[the study of adsorption in HSE06+D4 (starting from r²SCAN's structures)] Mo6CdB6 [I-4m2], (001) surface: adsorption energy of O by HSE06+D4 = 1.14 eV
[the study of adsorption in HSE06+D4 (starting from r²SCAN's structures)] monoclinic WAl4 [No. 8], (021) facet: adsorption energy of O by HSE06+D4 = -2.21 eV